First-principles data

Q: What does r2SCAN give for hexagonal SnNb₃S₆ (space group P6₃/mcm) (r2SCAN lattice parameters and atomic positions)?
A: The product of bulk resistivity and electron mean free path for current along a, with constant mean free path is 25.7 ×10⁻¹⁶ Ω m², the c-axis ρ₀λ figure of merit in the constant-mean-free-path approximation is 571 ×10⁻¹⁶ Ω m² and the ρλ product (constant mean free path, from the direction-averaged conductivity) is 37.7 ×10⁻¹⁶ Ω m².

Q: What does r2SCAN+SOC give for orthorhombic NbPS (space group Immm) (structure optimized with r2SCAN, axes chosen so that c > b > a)?
A: The product of bulk resistivity and electron mean free path for current along a, with constant mean free path is 18.3 ×10⁻¹⁶ Ω m², the resistivity–mean free path product for transport along b, constant-λ approximation is 18.6 ×10⁻¹⁶ Ω m², the c-axis ρ₀λ figure of merit in the constant-mean-free-path approximation is 45.6 ×10⁻¹⁶ Ω m² and the ρλ product (constant mean free path, from the direction-averaged conductivity) is 23.0 ×10⁻¹⁶ Ω m².

Task: estimate the r2SCAN+SOC result for CsCl-type LiAg (space group Pm3̄m) (remark: not checked against measurements).
Answer: ρλ at constant λ 9.87 ×10⁻¹⁶ Ω m²

Task: estimate the HSE06 result for monoclinic NbRh (space group P2/m) (at the r2SCAN equilibrium geometry, lattice constants ordered b < a < c) (remark: the lattice has imaginary phonons at 295 K in one or more functionals).
Answer: ρλ product (constant mean free path, from the direction-averaged conductivity) 8.05 ×10⁻¹⁶ Ω m²

Q: What does r2SCAN give for Heusler ScPd₂Sn (space group Fm3̄m) (r2SCAN lattice parameters and atomic positions)?
A: The ρλ at constant λ is 13.9 ×10⁻¹⁶ Ω m².

Q: What does r2SCAN+SOC give for Lu5Pb3 (space group P63/mcm) (r2SCAN structure)?
A: The product of bulk resistivity and electron mean free path for current along a, with constant mean free path is 57.2 ×10⁻¹⁶ Ω m², the c-axis ρ₀λ figure of merit in the constant-mean-free-path approximation is 31.3 ×10⁻¹⁶ Ω m² and the ρλ product (constant mean free path, from the direction-averaged conductivity) is 44.8 ×10⁻¹⁶ Ω m².

Task: estimate the r2SCAN+SOC result for monoclinic La₅B₂N₆ (space group C2/m) (r2SCAN-relaxed structure, b < c < a).
Answer: ρλ product (constant mean free path, from the direction-averaged conductivity) 66.0 ×10⁻¹⁶ Ω m²

Task: estimate the r2SCAN+SOC result for tetragonal Nb₃Si (space group I4̄) (r2SCAN lattice parameters and atomic positions).
Answer: product of bulk resistivity and electron mean free path for current along a, with constant mean free path 30.8 ×10⁻¹⁶ Ω m², c-axis ρ₀λ figure of merit in the constant-mean-free-path approximation 45.5 ×10⁻¹⁶ Ω m² and ρλ product (constant mean free path, from the direction-averaged conductivity) 34.5 ×10⁻¹⁶ Ω m²

Task: estimate the TASK result for body-centered cubic Nb (remark: not checked against measurements).
Answer: ρλ at constant λ 3.96 ×10⁻¹⁶ Ω m²

Q: What does r2SCAN+SOC give for Ba2Cd3Bi4 (space group Cmce) (r2SCAN structure, axes a < c < b) (remark: without dispersion, so weakly bound layers or chains may lie too far apart)?
A: The product of bulk resistivity and electron mean free path for current along a, with constant mean free path is 20.6 ×10⁻¹⁶ Ω m², the resistivity–mean free path product for transport along b, constant-λ approximation is 182 ×10⁻¹⁶ Ω m², the c-axis ρ₀λ figure of merit in the constant-mean-free-path approximation is 121 ×10⁻¹⁶ Ω m² and the ρλ product (constant mean free path, from the direction-averaged conductivity) is 48.2 ×10⁻¹⁶ Ω m².

Q: What does PBEsol give for Mg2Hg (space group Pnma) (r2SCAN structure, axes b < a < c)?
A: The product of bulk resistivity and electron mean free path for current along a, with constant mean free path is 12.1 ×10⁻¹⁶ Ω m², the resistivity–mean free path product for transport along b, constant-λ approximation is 12.1 ×10⁻¹⁶ Ω m², the c-axis ρ₀λ figure of merit in the constant-mean-free-path approximation is 12.0 ×10⁻¹⁶ Ω m² and the ρλ product (constant mean free path, from the direction-averaged conductivity) is 12.1 ×10⁻¹⁶ Ω m².

Q: What does LAK give for Rh3Tl2S2 (space group R-3m) (r2SCAN structure)?
A: The product of bulk resistivity and electron mean free path for current along a, with constant mean free path is 19.7 ×10⁻¹⁶ Ω m², the c-axis ρ₀λ figure of merit in the constant-mean-free-path approximation is 19.2 ×10⁻¹⁶ Ω m² and the ρλ product (constant mean free path, from the direction-averaged conductivity) is 19.5 ×10⁻¹⁶ Ω m².

Q: What does r2SCAN give for orthorhombic Lu₃Cu₄Ge₄ (space group Immm) (structure optimized with r2SCAN, axes chosen so that c > b > a)?
A: The product of bulk resistivity and electron mean free path for current along a, with constant mean free path is 21.6 ×10⁻¹⁶ Ω m², the resistivity–mean free path product for transport along b, constant-λ approximation is 31.1 ×10⁻¹⁶ Ω m², the c-axis ρ₀λ figure of merit in the constant-mean-free-path approximation is 44.9 ×10⁻¹⁶ Ω m² and the ρλ product (constant mean free path, from the direction-averaged conductivity) is 29.8 ×10⁻¹⁶ Ω m².

Q: What does r2SCAN+SOC give for hexagonal YZnSn (space group P6₃/mmc) (r2SCAN lattice parameters and atomic positions)?
A: The product of bulk resistivity and electron mean free path for current along a, with constant mean free path is 47.6 ×10⁻¹⁶ Ω m², the c-axis ρ₀λ figure of merit in the constant-mean-free-path approximation is 88.2 ×10⁻¹⁶ Ω m² and the ρλ product (constant mean free path, from the direction-averaged conductivity) is 56.3 ×10⁻¹⁶ Ω m².

Q: What does PBEsol give for tetragonal Mg₂Rh (space group I4/mmm) (remark: not checked against measurements)?
A: The product of bulk resistivity and electron mean free path for current along a, with constant mean free path is 14.5 ×10⁻¹⁶ Ω m², the c-axis ρ₀λ figure of merit in the constant-mean-free-path approximation is 10.8 ×10⁻¹⁶ Ω m² and the direction-averaged ρ₀λ product (constant mean free path approximation) is 13.0 ×10⁻¹⁶ Ω m².

Q: What does HSE06 give for cubic TaCr₂ (space group Fd3̄m) (r2SCAN lattice parameters and atomic positions)?
A: The ρλ at constant λ is 10.7 ×10⁻¹⁶ Ω m².